DFT results

PBEsol on HSE06 geometries run on baddeleyite (zirconia), Ca–Ti complex (Ca_Zr–Ti_Zr), charge -1, spin 1/2, about C1 symmetry, nucleus: Zr with 7 O at 2.05 to 2.22 Å, 2.2 Å from the atom with the most spin (remark: this charge is never the stable one; the isotropic part lacks core polarization) finished: axial ⁹¹Zr hyperfine coupling b (A∥ = a + 2b) = 0.26 MHz